Simulation summary

We ran rev-vdW-DF2//r2SCAN+rVV10 on the reaction Mo(cht)(CO)3 → Mo(cht)(CO)2* + CO (Mo(cht)(CO)3 = tricarbonyl(cycloheptatriene)molybdenum) on amorphous Ta₂O₅ with 4.7 OH/nm² (1.27 nm² periodic slab model) (remark: r2SCAN+rVV10 missed its lab check on barriers; one patch of a glass that a learned potential made; other bonds change too; the slab has a lower form) and found that its transition-state energy relative to the adsorbed state is 1.66 eV and its transition-state energy referenced to the reactants at infinite separation is 0.44 eV.
When S on the Si site at the (114)[11̄0] symmetric tilt grain boundary in C11b WSi₂ (replacing silicon 1.9 Å from the grain-boundary plane, one solute atom for every 0.82 nm²) is calculated with r2SCAN (remark: not checked against measurements), the segregation energy relative to a substitutional site in bulk WSi₂ (negative = favorable segregation) is -1.18 eV.
We ran r2SCAN+rVV10 on the reaction 2 N (adatoms) → N2(g) (desorption of a group V dimer) at two adatoms in neighbouring hollows (bare N and bare N) on clean InN(0001) with N adatoms (not counting the cost of moving one adatom there from the 2×2 pattern, 1.30 nm² cell) and found that its ΔZPE‡ is -0.05 eV and its zero-point energy correction to the reaction energy to the separated products is -0.04 eV.
When the reaction GeH4(g) → GeH3* + H* (dissociative adsorption; GeH3 goes to the P atom and H to the Ge atom) at the two atoms of one dimer (bare Ge and bare P) on clean Ge(001)-(2×1) surface (2.56 nm² simulation cell) is calculated with transition-state theory on RPBE//r2SCAN+rVV10 (remark: r2SCAN+rVV10 missed its lab check on barriers), the log10(rate/s⁻¹) per free site from the gas at 1 Torr, 300 °C is -3.0, the log10(rate/s⁻¹) per free site from the gas at 1 Torr, 400 °C is -2.2 and the log10(rate/s⁻¹) per free site from the gas at 1 Torr, 500 °C is -1.5.
We ran r2SCAN on rock salt GaN with Zn on 8.33% of the cation sites and O on 8.33% of the anion sites (stress-free, one quasi-random Ga44Zn4N44O4 cell) (remark: the same calculation in HSE06 missed its lab check) and found that its calculated energy gap (counting any defect levels) is 1.21 eV.
When the gas-phase reaction SnH3(NHtBu) → SnH3(NH2) + Me2C=CH2 is calculated with transition-state theory on CCSD(T)//PBE0-D3(BJ) (remark: not checked against measurements), the base-10 logarithm of the high-pressure limiting rate constant (in s⁻¹) at 200 °C is -17.1, the base-10 logarithm of the high-pressure limiting rate constant (in s⁻¹) at 300 °C is -11.7 and the base-10 logarithm of the high-pressure limiting rate constant (in s⁻¹) at 400 °C is -7.9.
When an O atom (bonded to 1 In and 2 Ga; 3.50 Å from the defect) at an O vacancy holding one H (charge +1; as H on metal; the missing O was bonded to 1 Ga and 3 Zn; nearest metals Zn at 1.7 Å, Zn at 1.9 Å, Zn at 2.1 Å, Ga at 2.7 Å and In at 3.5 Å) in In-Ga-Zn oxide (amorphous, 1:2:1 metal atomic ratio) is calculated with r2SCAN (remark: not checked against measurements; a learned potential made the glass; without the cell's charged background, about 0.2 eV higher per unit of positive charge; with the core hole its sign may differ), the initial-state O 1s core-level binding energy shift relative to the O average in the defect-free film is -0.72 eV and the O 1s binding energy shift in the initial-state approximation, relative to the same atom without the defect is 0.12 eV.
When an adlayer of Cp on Ru/Si-terminated CsCl-type RuSi(110) (periodic surface cell of 1.7 square nanometres) is calculated with optB88-vdW//rev-vdW-DF2 (remark: not checked against measurements), the average formation energy per adsorbate with respect to CH₄ and H₂ gases, 4.1 adsorbates/nm² is 5.56 eV and the average formation energy per adsorbate with respect to CH₄ and H₂ gases, 4.7 adsorbates/nm² is 5.87 eV.
We ran PBE0-D3(BJ)/SMD//B3LYP-D4 on the cleavage of the In–Sb bond by H₃PO₄ in water for the In(OH)₂(H₂O)-SbH₂ cluster model of InSb (3 extra explicit H2O, [etchant] = 1 M, incoming ligand coordinates to the metal first) (remark: this method missed its lab check; includes the metal's uptake of water; the metal may hold too few waters) and found that its ΔG of the reactant complex vs. separated reactants (25 °C) is -49.2 kJ mol⁻¹, its ΔG_TS1 relative to the sum of the isolated reactants (In–O bond making, T = 25 °C) is -21.8 kJ mol⁻¹, its Gibbs energy change at 25 °C from the separated reactants to the first intermediate (bond uncleaved, metal bearing a new group other than water) is -68.2 kJ mol⁻¹, its G_rel of the 2nd TS (2 H transfers, T = 25 °C, zero at isolated reactants) is 46.2 kJ mol⁻¹, its Gibbs energy of the 2nd intermediate with respect to the infinitely separated reactants at 25 °C (bond retained, new group other than water coordinated to the metal) is 13.5 kJ mol⁻¹ and its ΔG‡ for In-Sb bond cleavage via TS3 measured from the separated reactants at 25 °C is 24.2 kJ mol⁻¹.
We ran r2SCAN on a free-standing 1.73 nm diameter [111] nanowire of Ta in Im-3m (37 atoms per repeat) (remark: magnetic here, unlike the bulk, perhaps spuriously; functionals differ widely on its moments; its moments gain little, and may vanish with more k-points) and found that its max. site magnetic moment is 0.19 Bohr magnetons, its min. on-site moment μ_min (negative if antiparallel to μ_max) is -0.19 Bohr magnetons and its net magnetic moment per 37-atom cell (sum of atomic moments) is 0.00 Bohr magnetons.
We ran r2SCAN+rVV10 on the reaction Si-H* + Hf(NMe2)4 → Si-Hf(NMe2)3* + HNMe2 (ligand exchange on a hydrogen-ended surface) on 4H-SiC(0001), with one H on each top Si atom (0.98 nm² simulation cell) (remark: on the hexagonally stacked one of this polytype's two terraces) and found that its zero-point energy correction to the adsorption energy before reaction is 0.01 eV and its ΔZPE of reaction (separated reactants → separated products) is 0.07 eV.
We ran rev-vdW-DF2 on the reaction Ti(N(CH3)2)2Cl2* + Al* → Ti(N(CH3)2)2Cl* + AlCl* on Al-terminated Al3Ti(110) (remark: this method missed its lab check; a lower path, on which other bonds change too, may exist) and found that its transition-state energy relative to the separately adsorbed reactants is 0.97 eV.
We ran ωB97M-V without VV10//ωB97X-D3(BJ) on gaseous SnCl3(StBu) (name: (tert-butanethiolato)trichlorotin) (remark: not checked against measurements) and found that its mean static electronic polarisability is 22.5 Å^3.
When an isolated pair of neutral Pt and Pb atoms (lowest electronic state found, relative to the separate atoms) is calculated with scalar-relativistic Hartree-Fock (remark: not checked against measurements), the pair interaction energy at an interatomic distance of 0.45 Å is 8303.4 eV, the pair interaction energy at an interatomic distance of 0.5 Å is 5775.4 eV, the pair interaction energy at an interatomic distance of 0.6 Å is 3039.1 eV, the pair interaction energy at an interatomic distance of 0.7 Å is 1720.0 eV, the pair interaction energy at an interatomic distance of 0.8 Å is 1015.8 eV and the pair interaction energy at an interatomic distance of 0.9 Å is 621.4 eV.
When MoO2(CH3C(O)CHC(CH2)O)(acac) adsorbed on Mo(111) (acac: acetylacetonate) is calculated with r2SCAN+rVV10//rev-vdW-DF2 (remark: the same calculation in rev-vdW-DF2 missed its lab check), the formation energy referenced to solid Mo and gas-phase CH₄, H₂O and H₂ is 3.28 eV.
We ran HISS on As on Si's site in β-Si3N4 in P63/m (net spin 0 μB at charge +1 and 1 μB at charge 0) (remark: one charge is never the lowest (negative U); such barriers missed their lab check, and real ones can be far lower) and found that its classical barrier to electron trapping by the defect in charge state +1, from configuration-coordinate curves is 0.22 eV, its electron capture barrier from Marcus theory (initial charge state +1) is 0.06 eV, its hole capture barrier Eb (classical, CCD, initial charge state q = 0) is 1.33 eV and its Marcus hole-capture barrier, q = 0 is 1.07 eV.